Calculated properties

Q: What does HSE06@PBE give for a Se₅Te(100) slab (C2) (15.8 Å thick film)?
A: The VBM depth below vacuum is 5.84 eV.

Q: What does BEEF-vdW give for a BaF₆Mo(112̄0) slab (R3̄m) (11.2 Å thick film) (remark: doubtful: it includes the strain energy of another functional's geometry)?
A: The E_surf is 0.17 J m-2.

Task: estimate the DFT (r2SCAN) result for a Pd₃Ta(001) slab (Pmmn) (9.7 Å thick film).
Answer: N(E) within ~0.2 eV of EF 0.553 states/eV per atom

Task: estimate the r²SCAN+D4 result for silicon-site gallium (Ga_Si) in O₅SiZn₂ (Imm2) (on 1 of 4 sublattice sites).
Answer: total spin magnetic moment of the cell 1 Bohr magnetons and largest atomic spin magnetic moment 0.191 Bohr magnetons

Q: What does DFT (r2SCAN) give for TiRhCuSn (F-43m)?
A: The V/N is 15.3 Å³ per atom.

Task: estimate the DFT (r2SCAN) result for an AuInSc(101̄0) slab (P6₃/mmc) (12.4 Å thick film).
Answer: WF 3.06 eV

Task: estimate the DFT (r2SCAN) result for an Au₃In₄Sn₂(100) slab (I4̄m2) (7.0 Å thick film).
Answer: mean NN distance 2.823 Å and shortest interatomic distance 2.752 Å

Task: estimate the HISS+SOC result for an ordered CuIn₀.₅Ga₀.₅SeTe(100) slab (C2) (5.9 Å thick film).
Answer: calculated minimum vertical band gap 1.940 eV

Q: What does DFT (r2SCAN) give for a neutral scandium antisite on the yttrium site (Sc_Y) in OSc₂Y₂ (P4/mmm) (simulation box of 30 atoms)?
A: The greatest distance moved by any host atom is 0.077 Å.

Q: What does DFT (r2SCAN) give for Sc substituting for Ti in TiMnPtAl (F-43m) (1 in 8) (remark: doubtful)?
A: The unit cell dimension a is 6.035 Å, the average bond length at the dopant site (8 nearest neighbors) is 2.660 Å and the per-atom volume change ΔV/V0 is 1.031 %.

Q: What does PET-OMat-S (machine-learned potential) give for AlBaGeHgZn (C2)?
A: The V/N is 24.3 Å³ per atom.

Q: What does hybrid DFT (HSE06) give for half-Heusler RhSbTi?
A: The calculated E_gap is 1.48 eV.

Q: What does r²SCAN+D3(BJ)-ATM give for the (100) surface of Cu2HfS3 (P21/m) (18.1 Å film)?
A: The electron affinity χ is 4.35 eV.

Q: What does DFT-PBEsol give for a CuRb₂Se₄Ta(010) slab (Fddd) (17.3 Å thick film)?
A: The VBM depth below vacuum is 4.44 eV.

Task: estimate the DFT-PBEsol result for InGa3AlP5 (Cm) (remark: without LO-TO splitting).
Answer: highest Γ-point phonon frequency 433 cm-1

Q: What does mTASK give for manganese-site rhenium (Re_Mn) in a sheet of MgMn₂O₈ (on 1 of 6 sublattice sites) (remark: doubtful)?
A: The electron affinity χ is 6.39 eV.